Relaxed structures from a DFT study of an adlayer of NH2 on Al-terminated Ni2Al3(10-11)

They can include metastable forms and reference structures, such as a clean host or a free molecule. Learned potentials proposed many of the starting structures, and made any amorphous part.

A slab (Al60H28N14Ni30), relaxed in rev-vdW-DF2 with the first 50 atoms held:
132
Lattice="11.7163 0 0 -5.5533 10.3166 0 0 0 25" pbc="T T F"
Al 5.361 1.13 6
Al 1.908 3.193 6
Al -1.546 5.256 6
Al 6.716 7.32 6
Al 3.262 9.383 6
Al 2.685 0.572 6.107
Al 8.154 1.882 6.054
Al -0.769 2.635 6.107
Al 4.7 3.946 6.054
Al 7.493 4.698 6.107
Al 1.246 6.009 6.054
Al 4.039 6.762 6.107
Al -2.208 8.072 6.054
Al 0.585 8.825 6.107
Al 6.055 10.136 6.054
Ni 9.837 0.777 7.418
Ni 6.383 2.841 7.418
Ni 2.929 4.904 7.418
Ni -0.524 6.967 7.418
Ni -3.978 9.031 7.418
Ni 7.162 0.221 7.528
Ni 3.708 2.284 7.528
Ni 0.254 4.348 7.528
Ni -3.2 6.411 7.528
Ni 5.063 8.474 7.528
Al 2.598 0.427 8.839
Al -0.856 2.49 8.839
Al 7.407 4.553 8.839
Al 3.953 6.617 8.839
Al 0.499 8.68 8.839
Al 5.391 1.179 8.892
Al 8.184 1.932 8.946
Al 1.937 3.243 8.892
Al 4.73 3.995 8.946
Al -1.517 5.306 8.892
Al 1.276 6.059 8.946
Al 6.746 7.369 8.892
Al -2.178 8.122 8.946
Al 3.292 9.433 8.892
Al 6.085 10.185 8.946
Ni 7.074 0.074 10.257
Ni 3.62 2.138 10.257
Ni 0.166 4.201 10.257
Ni -3.287 6.264 10.257
Ni 4.975 8.328 10.257
Ni 0.945 1.582 10.366
Ni 9.207 3.645 10.366
Ni 5.753 5.708 10.366
Ni 2.299 7.771 10.366
Ni -1.155 9.835 10.366
Al 4.702 3.832 11.635
Al 6.018 10.055 11.612
Al 5.454 1.227 11.748
Al 8.105 1.815 11.724
Al -0.839 2.536 11.732
Al 1.946 3.31 11.696
Al -1.458 5.357 11.747
Al 1.225 5.91 11.666
Al 6.78 7.44 11.683
Al -2.246 7.997 11.657
Al 0.495 8.699 11.71
Al 2.662 0.508 11.808
Al 7.447 4.626 11.799
Al 3.976 6.677 11.752
Al 3.323 9.505 11.768
Ni 0.834 1.416 13.061
Ni 3.057 4.89 13.12
Ni 5.62 5.569 13.133
Ni 2.183 7.663 13.11
Ni 9.909 0.887 13.214
Ni 6.433 2.914 13.246
Ni 9.174 3.545 13.219
Ni -0.45 6.973 13.24
Ni -3.922 9.108 13.191
Ni -1.188 9.713 13.165
Al 2.448 2.678 14.187
Al 6.895 7.194 14.27
Al 1.217 5.638 14.449
Al 5.97 10.017 14.383
Al 5.202 1.209 14.45
Al -1.78 5.437 14.473
Al -2.232 8.019 14.463
Al 3.274 9.373 14.49
Al 4.715 3.936 14.643
Al 0.516 8.601 14.605
Al 8.146 1.928 14.683
Al -0.655 2.602 14.684
Al 3.798 6.609 14.675
Al 7.393 4.554 14.768
Al -3.282 10.315 15.253
N 0.444 4.117 15.381
N 8.057 0.312 15.779
N 4.21 8.155 15.811
N 7.042 6.203 15.944
N 2.441 1.8 15.985
H 1.177 3.725 15.986
N 2.34 6.153 15.968
H -0.195 4.599 16.071
H 5.144 8.442 16.107
H 7.1 0.378 16.192
N 7.844 3.23 16.168
N -2.376 8.895 16.244
N -5.03 10.002 16.203
N 5.362 1.128 16.338
N -1.675 5.566 16.401
H 3.291 1.932 16.544
N 4.715 4.279 16.524
H 6.163 6.043 16.456
H 1.964 6.968 16.469
N 0.466 8.485 16.504
H 8.715 0.373 16.565
H 1.607 1.92 16.58
N -0.876 2.155 16.554
H 7.81 6.365 16.604
H -1.394 8.966 16.581
H 8.707 3.329 16.713
H 2.605 5.446 16.659
H 3.663 8.055 16.675
H 0.16 0.468 16.774
H 5.288 2.014 16.843
H 7.117 2.876 16.799
H -1.483 6.483 16.807
H 6.756 9.156 16.775
H 4.975 0.377 16.91
H 10.137 1.507 16.91
H 0.241 7.587 16.936
H -2.93 8.459 16.989
H 3.921 4 17.105
H 5.547 4.208 17.114
H -2.255 5.05 17.065
H -0.826 2.927 17.226
H 1.047 9.018 17.151

A slab (Al60H28N14Ni30), relaxed in rev-vdW-DF2 with the first 50 atoms held:
132
Lattice="11.7163 0 0 -5.5533 10.3166 0 0 0 25" pbc="T T F"
Al 5.361 1.13 6
Al 1.908 3.193 6
Al -1.546 5.256 6
Al 6.716 7.32 6
Al 3.262 9.383 6
Al 2.685 0.572 6.107
Al 8.154 1.882 6.054
Al -0.769 2.635 6.107
Al 4.7 3.946 6.054
Al 7.493 4.698 6.107
Al 1.246 6.009 6.054
Al 4.039 6.762 6.107
Al -2.208 8.072 6.054
Al 0.585 8.825 6.107
Al 6.055 10.136 6.054
Ni 9.837 0.777 7.418
Ni 6.383 2.841 7.418
Ni 2.929 4.904 7.418
Ni -0.524 6.967 7.418
Ni -3.978 9.031 7.418
Ni 7.162 0.221 7.528
Ni 3.708 2.284 7.528
Ni 0.254 4.348 7.528
Ni -3.2 6.411 7.528
Ni 5.063 8.474 7.528
Al 2.598 0.427 8.839
Al -0.856 2.49 8.839
Al 7.407 4.553 8.839
Al 3.953 6.617 8.839
Al 0.499 8.68 8.839
Al 5.391 1.179 8.892
Al 8.184 1.932 8.946
Al 1.937 3.243 8.892
Al 4.73 3.995 8.946
Al -1.517 5.306 8.892
Al 1.276 6.059 8.946
Al 6.746 7.369 8.892
Al -2.178 8.122 8.946
Al 3.292 9.433 8.892
Al 6.085 10.185 8.946
Ni 7.074 0.074 10.257
Ni 3.62 2.138 10.257
Ni 0.166 4.201 10.257
Ni -3.287 6.264 10.257
Ni 4.975 8.328 10.257
Ni 0.945 1.582 10.366
Ni 9.207 3.645 10.366
Ni 5.753 5.708 10.366
Ni 2.299 7.771 10.366
Ni -1.155 9.835 10.366
Al 4.706 3.845 11.596
Al 1.207 5.911 11.598
Al -2.267 8.015 11.642
Al 8.099 1.802 11.7
Al -0.867 2.509 11.7
Al -1.482 5.359 11.73
Al 3.959 6.644 11.684
Al 0.509 8.697 11.73
Al 3.37 9.515 11.679
Al 6.033 10.045 11.676
Al 2.65 0.511 11.824
Al 5.425 1.24 11.761
Al 1.943 3.271 11.751
Al 7.46 4.631 11.833
Al 6.779 7.433 11.755
Ni 0.81 1.476 13.129
Ni 2.995 4.889 13.072
Ni 5.609 5.592 13.085
Ni -1.2 9.704 13.148
Ni 9.884 0.856 13.207
Ni 9.138 3.513 13.209
Ni -0.537 6.998 13.224
Ni 2.213 7.594 13.163
Ni -3.936 9.143 13.202
Ni 6.498 2.887 13.259
Al 4.619 3.779 14.336
Al 1.126 5.76 14.28
Al 2.964 9.559 14.278
Al 6.685 7.247 14.427
Al 5.653 0.942 14.456
Al 1.997 3.103 14.51
Al -1.66 5.306 14.474
Al 3.869 6.52 14.512
Al -2.3 8.038 14.458
Al -0.809 2.558 14.55
Al 5.954 10.052 14.589
Al 0.499 8.563 14.652
Al 8.214 1.844 14.797
Al 2.413 0.17 15.133
Al 7.013 4.372 15.168
N 5.556 8.41 15.565
N 2.889 1.922 15.816
N 1.401 4.561 15.755
N 7.31 6.136 15.94
H 4.611 8.127 15.866
N 8.543 0.148 16.011
H 3.889 1.974 16.084
N 5.272 4.034 16.142
N 0.748 0.289 16.219
H 2.234 4.939 16.246
N -2.41 8.949 16.2
N 7.986 3.12 16.306
N -1.575 5.62 16.341
H 8.284 6.232 16.272
N 5.489 1.065 16.386
H 0.66 4.415 16.443
N 3.534 6.558 16.389
H 9.46 0.183 16.474
H 0.522 1.261 16.498
N -0.722 2.631 16.469
N 0.467 8.268 16.533
H 6.06 8.467 16.457
H 8.952 3.341 16.569
H -1.461 8.875 16.614
H 2.383 2.056 16.702
H 5.29 3.145 16.664
H 4.749 4.726 16.687
H -1.117 6.468 16.683
H 2.746 7.149 16.674
H 2.295 10.197 16.718
H 6.691 6.204 16.757
H 4.989 0.322 16.881
H 6.351 1.23 16.908
H -0.837 3.544 16.913
H 0.674 7.327 16.877
H -3.067 8.574 16.894
H 10.444 1.961 17.012
H -2.016 5.147 17.131
H 4.218 6.585 17.148
H -4.846 10.046 17.078
H 7.495 2.848 17.166
H 0.859 8.93 17.205

A slab (Al60H28N14Ni30), relaxed in rev-vdW-DF2 with the first 50 atoms held:
132
Lattice="11.7163 0 0 -5.5533 10.3166 0 0 0 25" pbc="T T F"
Al 5.361 1.13 6
Al 1.908 3.193 6
Al -1.546 5.256 6
Al 6.716 7.32 6
Al 3.262 9.383 6
Al 2.685 0.572 6.107
Al 8.154 1.882 6.054
Al -0.769 2.635 6.107
Al 4.7 3.946 6.054
Al 7.493 4.698 6.107
Al 1.246 6.009 6.054
Al 4.039 6.762 6.107
Al -2.208 8.072 6.054
Al 0.585 8.825 6.107
Al 6.055 10.136 6.054
Ni 9.837 0.777 7.418
Ni 6.383 2.841 7.418
Ni 2.929 4.904 7.418
Ni -0.524 6.967 7.418
Ni -3.978 9.031 7.418
Ni 7.162 0.221 7.528
Ni 3.708 2.284 7.528
Ni 0.254 4.348 7.528
Ni -3.2 6.411 7.528
Ni 5.063 8.474 7.528
Al 2.598 0.427 8.839
Al -0.856 2.49 8.839
Al 7.407 4.553 8.839
Al 3.953 6.617 8.839
Al 0.499 8.68 8.839
Al 5.391 1.179 8.892
Al 8.184 1.932 8.946
Al 1.937 3.243 8.892
Al 4.73 3.995 8.946
Al -1.517 5.306 8.892
Al 1.276 6.059 8.946
Al 6.746 7.369 8.892
Al -2.178 8.122 8.946
Al 3.292 9.433 8.892
Al 6.085 10.185 8.946
Ni 7.074 0.074 10.257
Ni 3.62 2.138 10.257
Ni 0.166 4.201 10.257
Ni -3.287 6.264 10.257
Ni 4.975 8.328 10.257
Ni 0.945 1.582 10.366
Ni 9.207 3.645 10.366
Ni 5.753 5.708 10.366
Ni 2.299 7.771 10.366
Ni -1.155 9.835 10.366
Al 4.678 3.837 11.639
Al 1.244 5.913 11.644
Al 6.036 10.056 11.619
Al 8.096 1.806 11.711
Al -0.828 2.539 11.746
Al 1.938 3.301 11.713
Al -1.447 5.401 11.654
Al 6.793 7.43 11.687
Al -2.258 7.993 11.705
Al 0.502 8.709 11.69
Al 2.661 0.497 11.835
Al 5.446 1.222 11.761
Al 7.431 4.616 11.766
Al 3.988 6.692 11.767
Al 3.33 9.509 11.757
Ni 0.841 1.389 13.133
Ni 3.029 4.907 13.134
Ni 5.62 5.564 13.127
Ni 2.184 7.664 13.109
Ni 9.891 0.897 13.209
Ni 6.432 2.921 13.221
Ni 9.133 3.535 13.188
Ni -0.44 7.023 13.156
Ni -1.178 9.683 13.189
Ni -3.897 9.06 13.268
Al 2.511 2.686 14.196
Al -1.631 5.359 14.254
Al 6.745 7.27 14.279
Al 1.175 5.679 14.407
Al 5.897 9.96 14.377
Al 5.146 1.246 14.479
Al 3.276 9.341 14.489
Al 4.725 3.939 14.631
Al 0.533 8.626 14.58
Al 8.075 1.95 14.68
Al -0.754 2.57 14.693
Al 7.404 4.591 14.711
Al 3.725 6.569 14.736
Al -2.182 8.068 14.724
Al 2.089 0.166 15.239
N 0.221 4.217 15.369
N 8.114 0.339 15.769
H 1.022 3.759 15.83
N 6.985 6.239 15.907
N -1.847 6.359 15.911
N 4.121 8.108 15.878
N 2.318 1.95 16.048
N 2.232 6.093 15.997
N 7.858 3.309 16.143
H -0.28 4.624 16.173
H 5.047 8.396 16.199
N -5.156 10.049 16.219
H 7.214 0.229 16.251
H 6.069 5.969 16.304
H -0.944 6.651 16.312
N -2.388 9.26 16.303
N 5.224 1.191 16.383
H 8.829 0.418 16.5
N 4.734 4.379 16.504
H 1.751 6.838 16.526
N 0.606 8.475 16.485
H 3.165 1.976 16.631
H 1.476 2.051 16.634
N -0.951 2.213 16.596
H 2.453 5.328 16.638
H -1.574 9.821 16.586
H 8.739 3.445 16.653
H -2.442 6.053 16.691
H 7.576 6.533 16.692
H 3.557 7.974 16.726
H 0.015 0.512 16.78
H 7.145 3.019 16.822
H 6.688 9.219 16.804
H 5.305 2.074 16.892
H 5.555 0.427 16.973
H 10.054 1.605 17.004
H 3.924 4.103 17.065
H 5.552 4.221 17.098
H -0.228 8.52 17.069
H 1.398 8.773 17.057
H -2.845 8.922 17.158
H -0.821 2.971 17.272

A slab (Al60H28N14Ni30), relaxed in rev-vdW-DF2 with the first 50 atoms held:
132
Lattice="11.7163 0 0 -5.5533 10.3166 0 0 0 25" pbc="T T F"
Al 5.361 1.13 6
Al 1.908 3.193 6
Al -1.546 5.256 6
Al 6.716 7.32 6
Al 3.262 9.383 6
Al 2.685 0.572 6.107
Al 8.154 1.882 6.054
Al -0.769 2.635 6.107
Al 4.7 3.946 6.054
Al 7.493 4.698 6.107
Al 1.246 6.009 6.054
Al 4.039 6.762 6.107
Al -2.208 8.072 6.054
Al 0.585 8.825 6.107
Al 6.055 10.136 6.054
Ni 9.837 0.777 7.418
Ni 6.383 2.841 7.418
Ni 2.929 4.904 7.418
Ni -0.524 6.967 7.418
Ni -3.978 9.031 7.418
Ni 7.162 0.221 7.528
Ni 3.708 2.284 7.528
Ni 0.254 4.348 7.528
Ni -3.2 6.411 7.528
Ni 5.063 8.474 7.528
Al 2.598 0.427 8.839
Al -0.856 2.49 8.839
Al 7.407 4.553 8.839
Al 3.953 6.617 8.839
Al 0.499 8.68 8.839
Al 5.391 1.179 8.892
Al 8.184 1.932 8.946
Al 1.937 3.243 8.892
Al 4.73 3.995 8.946
Al -1.517 5.306 8.892
Al 1.276 6.059 8.946
Al 6.746 7.369 8.892
Al -2.178 8.122 8.946
Al 3.292 9.433 8.892
Al 6.085 10.185 8.946
Ni 7.074 0.074 10.257
Ni 3.62 2.138 10.257
Ni 0.166 4.201 10.257
Ni -3.287 6.264 10.257
Ni 4.975 8.328 10.257
Ni 0.945 1.582 10.366
Ni 9.207 3.645 10.366
Ni 5.753 5.708 10.366
Ni 2.299 7.771 10.366
Ni -1.155 9.835 10.366
Al 4.706 3.829 11.635
Al 6.016 10.052 11.613
Al 5.456 1.227 11.749
Al 8.104 1.816 11.726
Al -0.84 2.534 11.733
Al 1.938 3.304 11.706
Al -1.461 5.36 11.742
Al 1.228 5.908 11.66
Al 3.976 6.673 11.742
Al 6.785 7.435 11.685
Al -2.245 7.998 11.658
Al 0.496 8.702 11.713
Al 2.658 0.501 11.807
Al 7.447 4.625 11.795
Al 3.324 9.508 11.763
Ni 0.829 1.404 13.06
Ni 3.061 4.885 13.098
Ni 2.185 7.661 13.109
Ni 9.898 0.895 13.219
Ni 6.441 2.92 13.237
Ni 9.178 3.547 13.223
Ni 5.617 5.569 13.151
Ni -0.445 6.968 13.24
Ni -3.925 9.097 13.203
Ni -1.182 9.72 13.17
Al 2.517 2.599 14.17
Al 6.827 7.236 14.284
Al 1.241 5.628 14.439
Al 5.955 10.016 14.389
Al 5.216 1.223 14.46
Al -1.708 5.406 14.478
Al -2.222 8.014 14.454
Al 3.269 9.385 14.483
Al 3.804 6.638 14.631
Al 0.522 8.586 14.607
Al 8.112 1.958 14.718
Al -0.662 2.593 14.686
Al 4.722 3.936 14.658
Al 7.413 4.588 14.733
Al -3.311 10.274 15.281
N 0.462 4.098 15.366
N 8.057 0.32 15.787
N 4.169 8.163 15.825
H 1.219 3.669 15.916
N 7.14 6.236 15.918
N 2.475 1.748 15.978
N 2.421 6.038 15.972
H -0.13 4.569 16.093
H 7.102 0.306 16.185
N 7.833 3.291 16.158
H 5.088 8.464 16.152
N -5.057 10.002 16.221
N 5.284 1.105 16.348
N -2.389 8.85 16.251
N -1.638 5.586 16.395
H 3.368 1.806 16.495
H 2.671 5.195 16.5
H 6.357 5.944 16.515
H 7.973 6.372 16.501
N 0.482 8.46 16.514
H 8.706 0.371 16.58
H 1.676 1.909 16.607
N -0.897 2.161 16.556
N 4.869 4.149 16.551
H 2.065 6.738 16.63
H -1.425 8.945 16.624
H 8.676 3.403 16.73
H 3.591 8.057 16.667
H 0.139 0.486 16.772
H 7.013 3.26 16.778
H -1.429 6.498 16.801
H 6.709 9.165 16.809
H 5.142 0.241 16.874
H 10.096 1.538 16.916
H 5.768 1.778 16.942
H 0.285 7.524 16.878
H 4.57 5.013 17.007
H -2.957 8.397 16.975
H 4.548 3.382 17.147
H -2.174 5.052 17.081
H 1.193 8.877 17.117
H -0.817 2.929 17.229

A slab (Al60H32N16Ni30), relaxed in rev-vdW-DF2 with the first 50 atoms held:
138
Lattice="11.7163 0 0 -5.5533 10.3166 0 0 0 25" pbc="T T F"
Al 5.361 1.13 6
Al 1.908 3.193 6
Al -1.546 5.256 6
Al 6.716 7.32 6
Al 3.262 9.383 6
Al 2.685 0.572 6.107
Al 8.154 1.882 6.054
Al -0.769 2.635 6.107
Al 4.7 3.946 6.054
Al 7.493 4.698 6.107
Al 1.246 6.009 6.054
Al 4.039 6.762 6.107
Al -2.208 8.072 6.054
Al 0.585 8.825 6.107
Al 6.055 10.136 6.054
Ni 9.837 0.777 7.418
Ni 6.383 2.841 7.418
Ni 2.929 4.904 7.418
Ni -0.524 6.967 7.418
Ni -3.978 9.031 7.418
Ni 7.162 0.221 7.528
Ni 3.708 2.284 7.528
Ni 0.254 4.348 7.528
Ni -3.2 6.411 7.528
Ni 5.063 8.474 7.528
Al 2.598 0.427 8.839
Al -0.856 2.49 8.839
Al 7.407 4.553 8.839
Al 3.953 6.617 8.839
Al 0.499 8.68 8.839
Al 5.391 1.179 8.892
Al 8.184 1.932 8.946
Al 1.937 3.243 8.892
Al 4.73 3.995 8.946
Al -1.517 5.306 8.892
Al 1.276 6.059 8.946
Al 6.746 7.369 8.892
Al -2.178 8.122 8.946
Al 3.292 9.433 8.892
Al 6.085 10.185 8.946
Ni 7.074 0.074 10.257
Ni 3.62 2.138 10.257
Ni 0.166 4.201 10.257
Ni -3.287 6.264 10.257
Ni 4.975 8.328 10.257
Ni 0.945 1.582 10.366
Ni 9.207 3.645 10.366
Ni 5.753 5.708 10.366
Ni 2.299 7.771 10.366
Ni -1.155 9.835 10.366
Al 8.085 1.834 11.599
Al 1.995 3.301 11.643
Al 4.636 3.852 11.607
Al 1.27 5.894 11.637
Al 2.538 0.393 11.708
Al 5.418 1.212 11.731
Al 7.418 4.591 11.694
Al 4.045 6.697 11.716
Al 6.824 7.488 11.663
Al 5.944 10.075 11.734
Al -0.83 2.594 11.786
Al -1.431 5.361 11.823
Al 3.314 9.501 11.769
Al -2.207 7.952 11.879
Al 0.52 8.705 11.873
Ni 0.814 1.493 13.095
Ni 9.058 3.557 13.118
Ni 3.005 5.014 13.068
Ni 5.651 5.481 13.079
Ni 2.349 7.598 13.069
Ni -1.282 9.816 13.14
Ni 9.831 0.945 13.171
Ni 6.321 2.908 13.155
Ni -0.077 6.756 13.449
Ni -3.982 9.194 13.507
Al 1.676 3.42 14.172
Al 6.599 7.306 14.205
Al 7.963 1.736 14.335
Al 2.649 0.842 14.507
Al 5.272 1.259 14.501
Al 4.439 3.801 14.522
Al 7.332 4.486 14.527
Al -1.717 5.436 14.519
Al 3.083 9.376 14.46
Al 3.89 6.594 14.657
Al 5.928 10.249 14.738
Al 0.021 8.675 14.772
Al 10.349 2.387 15.166
Al 0.955 6.061 15.669
Al -3.021 8.513 15.679
N 1.592 9.315 15.74
N -2.668 6.611 15.811
N 5.643 6.9 15.814
N 4.503 9.366 15.807
N 1.381 4.154 15.919
N -1.4 4.13 15.985
H 5.915 5.941 16.069
N -0.164 1.297 16.199
N 8.662 1.858 16.151
H 8.191 6.195 16.183
H 1.2 10.181 16.2
H 0.86 1.504 16.315
H 2.348 4.072 16.319
N 2.776 6.546 16.266
H 4.684 8.487 16.29
N -1.215 8.822 16.29
N 2.609 1.186 16.373
N 5.664 1.229 16.39
H 9.38 4.129 16.418
N 7.272 4.352 16.446
H 0.789 3.57 16.514
N 4.244 3.951 16.451
H 1.795 8.681 16.518
H 4.269 10.039 16.54
H -1.979 6.519 16.59
H 5.986 7.488 16.605
H 8.55 1.009 16.709
H 6.32 1.926 16.742
H 3.04 2.034 16.741
H 8.227 2.641 16.667
H 6.366 3.97 16.731
H -0.784 4.413 16.749
H -1.052 9.745 16.7
H 2.888 7.404 16.813
H 4.622 3.141 16.947
H 3.045 5.8 16.918
H 4.863 1.192 17.023
H 4.575 4.774 16.961
H -1.015 8.128 17.023
H 2.508 0.486 17.113
H -0.521 1.066 17.135
H 7.573 4.964 17.208
N -4.104 8.687 17.23
N 0.058 6.385 17.374
H -4.678 9.512 17.408
H 0.424 7.211 17.863
H 0.239 5.63 18.047
H -3.702 8.406 18.129

A slab (Al60H32N16Ni30), relaxed in rev-vdW-DF2 with the first 50 atoms held:
138
Lattice="11.7163 0 0 -5.5533 10.3166 0 0 0 25" pbc="T T F"
Al 5.361 1.13 6
Al 1.908 3.193 6
Al -1.546 5.256 6
Al 6.716 7.32 6
Al 3.262 9.383 6
Al 2.685 0.572 6.107
Al 8.154 1.882 6.054
Al -0.769 2.635 6.107
Al 4.7 3.946 6.054
Al 7.493 4.698 6.107
Al 1.246 6.009 6.054
Al 4.039 6.762 6.107
Al -2.208 8.072 6.054
Al 0.585 8.825 6.107
Al 6.055 10.136 6.054
Ni 9.837 0.777 7.418
Ni 6.383 2.841 7.418
Ni 2.929 4.904 7.418
Ni -0.524 6.967 7.418
Ni -3.978 9.031 7.418
Ni 7.162 0.221 7.528
Ni 3.708 2.284 7.528
Ni 0.254 4.348 7.528
Ni -3.2 6.411 7.528
Ni 5.063 8.474 7.528
Al 2.598 0.427 8.839
Al -0.856 2.49 8.839
Al 7.407 4.553 8.839
Al 3.953 6.617 8.839
Al 0.499 8.68 8.839
Al 5.391 1.179 8.892
Al 8.184 1.932 8.946
Al 1.937 3.243 8.892
Al 4.73 3.995 8.946
Al -1.517 5.306 8.892
Al 1.276 6.059 8.946
Al 6.746 7.369 8.892
Al -2.178 8.122 8.946
Al 3.292 9.433 8.892
Al 6.085 10.185 8.946
Ni 7.074 0.074 10.257
Ni 3.62 2.138 10.257
Ni 0.166 4.201 10.257
Ni -3.287 6.264 10.257
Ni 4.975 8.328 10.257
Ni 0.945 1.582 10.366
Ni 9.207 3.645 10.366
Ni 5.753 5.708 10.366
Ni 2.299 7.771 10.366
Ni -1.155 9.835 10.366
Al 8.064 1.82 11.638
Al 2.008 3.308 11.627
Al 4.667 3.838 11.608
Al 1.279 5.891 11.644
Al 6.827 7.5 11.638
Al 2.534 0.398 11.695
Al 5.409 1.208 11.74
Al 7.417 4.594 11.686
Al 4.052 6.71 11.722
Al -0.847 2.567 11.751
Al -1.425 5.362 11.818
Al 3.312 9.498 11.763
Al 5.935 10.086 11.761
Al -2.218 7.961 11.855
Al 0.51 8.698 11.866
Ni 3.041 5.015 13.05
Ni 0.79 1.527 13.149
Ni 9.04 3.576 13.094
Ni 5.663 5.489 13.064
Ni 2.346 7.614 13.071
Ni 9.789 0.94 13.159
Ni 6.384 2.882 13.174
Ni -1.305 9.794 13.173
Ni -0.071 6.744 13.456
Ni -4.023 9.243 13.464
Al 1.719 3.48 14.162
Al 6.521 7.359 14.167
Al 2.703 0.923 14.456
Al 5.336 1.243 14.478
Al 8.124 1.848 14.547
Al 4.481 3.793 14.5
Al 7.32 4.529 14.518
Al -1.733 5.442 14.495
Al 3.142 9.406 14.452
Al 3.808 6.583 14.675
Al 0.083 8.658 14.742
Al -0.837 2.401 14.753
Al -2.849 8.524 15.434
Al 6.308 9.997 15.372
Al 0.897 6.044 15.712
N 1.617 9.339 15.714
N -1.327 4.011 15.787
N -2.656 6.637 15.793
N 5.476 6.953 15.752
N 1.436 4.171 15.934
N 4.469 9.531 15.899
H 9.472 3.719 16.138
H 5.926 6.085 16.107
H 8.188 6.244 16.173
H 1.197 10.18 16.178
H 9.714 0.115 16.299
N -0.12 1.399 16.254
H 2.413 4.123 16.317
N 2.701 6.565 16.317
N -1.162 8.829 16.291
N 5.592 1.2 16.39
N 2.626 1.26 16.356
N 8.486 1.777 16.439
N 4.279 3.977 16.424
N 7.212 4.63 16.427
H 0.875 1.591 16.526
H 0.879 3.57 16.546
H 1.804 8.702 16.494
H 3.037 2.162 16.607
H -0.792 4.21 16.636
H -1.966 6.551 16.575
H 5.393 7.567 16.565
H 6.301 1.848 16.733
H 4.35 8.87 16.676
H -0.886 9.744 16.665
H 6.469 4.052 16.822
H 2.818 7.438 16.839
N -4.258 9.075 16.773
H 8.129 0.959 16.939
H 4.748 1.309 16.95
H 4.709 3.208 16.943
H 4.615 4.833 16.871
H 2.954 0.575 17.038
H 8.179 2.578 16.998
H 2.981 5.838 16.987
H -0.99 8.121 17.02
H -0.722 1.397 17.085
H 7.987 4.647 17.092
H 7.076 8.236 17.222
N -0.056 6.33 17.389
H -3.995 9.697 17.543
H -0.079 5.512 18.008
H 0.401 7.043 17.971

A slab (Al60H32N16Ni30), relaxed in rev-vdW-DF2 with the first 50 atoms held:
138
Lattice="11.7163 0 0 -5.5533 10.3166 0 0 0 25" pbc="T T F"
Al 5.361 1.13 6
Al 1.908 3.193 6
Al -1.546 5.256 6
Al 6.716 7.32 6
Al 3.262 9.383 6
Al 2.685 0.572 6.107
Al 8.154 1.882 6.054
Al -0.769 2.635 6.107
Al 4.7 3.946 6.054
Al 7.493 4.698 6.107
Al 1.246 6.009 6.054
Al 4.039 6.762 6.107
Al -2.208 8.072 6.054
Al 0.585 8.825 6.107
Al 6.055 10.136 6.054
Ni 9.837 0.777 7.418
Ni 6.383 2.841 7.418
Ni 2.929 4.904 7.418
Ni -0.524 6.967 7.418
Ni -3.978 9.031 7.418
Ni 7.162 0.221 7.528
Ni 3.708 2.284 7.528
Ni 0.254 4.348 7.528
Ni -3.2 6.411 7.528
Ni 5.063 8.474 7.528
Al 2.598 0.427 8.839
Al -0.856 2.49 8.839
Al 7.407 4.553 8.839
Al 3.953 6.617 8.839
Al 0.499 8.68 8.839
Al 5.391 1.179 8.892
Al 8.184 1.932 8.946
Al 1.937 3.243 8.892
Al 4.73 3.995 8.946
Al -1.517 5.306 8.892
Al 1.276 6.059 8.946
Al 6.746 7.369 8.892
Al -2.178 8.122 8.946
Al 3.292 9.433 8.892
Al 6.085 10.185 8.946
Ni 7.074 0.074 10.257
Ni 3.62 2.138 10.257
Ni 0.166 4.201 10.257
Ni -3.287 6.264 10.257
Ni 4.975 8.328 10.257
Ni 0.945 1.582 10.366
Ni 9.207 3.645 10.366
Ni 5.753 5.708 10.366
Ni 2.299 7.771 10.366
Ni -1.155 9.835 10.366
Al 8.096 1.82 11.593
Al 1.988 3.313 11.647
Al 4.656 3.841 11.609
Al 2.54 0.422 11.736
Al 5.429 1.22 11.719
Al 7.416 4.593 11.678
Al 1.243 5.903 11.705
Al 4.03 6.698 11.729
Al 6.812 7.484 11.667
Al -0.795 2.603 11.803
Al -1.446 5.375 11.789
Al -2.207 7.972 11.78
Al 0.543 8.703 11.822
Al 3.317 9.488 11.766
Al 5.957 10.066 11.758
Ni 9.835 0.934 13.118
Ni 6.365 2.903 13.143
Ni 9.053 3.561 13.052
Ni 3.043 4.996 13.072
Ni 5.674 5.481 13.075
Ni 2.323 7.602 13.124
Ni -1.239 9.773 13.127
Ni 0.756 1.459 13.222
Ni -0.251 6.91 13.431
Ni -4.009 9.207 13.493
Al 1.756 3.353 14.187
Al 6.632 7.298 14.214
Al 8.044 1.767 14.339
Al 2.701 0.806 14.519
Al 5.316 1.271 14.477
Al 4.485 3.789 14.53
Al 7.364 4.485 14.522
Al -1.667 5.279 14.451
Al 3.287 9.396 14.456
Al 3.923 6.585 14.669
Al -2.266 8.135 14.711
Al 0.321 8.778 14.726
Al -1.154 2.211 15.116
Al 0.985 6.082 15.586
Al -5.194 9.826 15.624
N -2.616 6.524 15.705
N 5.631 6.88 15.801
N 1.797 9.415 15.763
N -1.3 4.005 15.881
N 1.447 4.178 15.885
N 4.619 9.399 15.894
N 8.795 1.817 16.128
H 5.941 5.933 16.063
H 8.172 6.375 16.103
N -1.112 8.828 16.11
H 1.349 10.296 16.174
N 5.821 1.254 16.329
H 9.473 3.992 16.292
H 2.414 4.116 16.291
N 2.787 6.55 16.262
N 2.867 0.964 16.404
N -0.027 1.299 16.39
N 7.339 4.36 16.429
H -1.404 9.776 16.4
H 0.931 1.665 16.485
H 0.847 3.651 16.521
N 4.277 3.937 16.456
H -1.937 6.476 16.498
H 4.533 8.57 16.488
H 4.309 10.164 16.498
H 8.546 0.972 16.645
H -0.729 4.364 16.648
H 5.863 7.481 16.617
H 1.936 8.796 16.567
H 6.341 2.063 16.666
H 8.394 2.606 16.66
H 3.064 1.877 16.815
H 6.457 4.008 16.808
H 2.857 7.413 16.807
H 4.602 3.1 16.946
H 3.045 5.812 16.928
H -1.063 8.236 16.942
H 5.095 1.012 17.007
H 4.632 4.739 16.983
H 2.375 0.362 17.073
H 7.762 4.951 17.145
N -4.575 8.97 17.208
H -0.423 1.251 17.339
N 0.032 6.337 17.268
H -3.688 8.472 17.287
H 0.243 7.23 17.726
H 0.345 5.647 17.964
H -4.799 9.348 18.132
